Calculated properties

Formula & System & Functional & Remark & Fermi-referenced Mo 3d5/2 XPS binding energy calibrated to a single measured peak [eV] & Mo 3d5/2 core-level shift with respect to the substrate line [eV] \\
\hline
Mo(110) (clean surface) & surface Mo atom (bonded to 10 Mo, and to 2 N of the adsorbate; level with the adsorbate-free surface's top heavy atom; one of 2 alike) beside reacted N2O (split into N2 (on Mo) and O (on Mo)), adsorbate coverage of 0.89 per nm² & RPBE ΔSCF on r2SCAN+rVV10 geometries & other products may be lower & 227.84 & -0.06 \\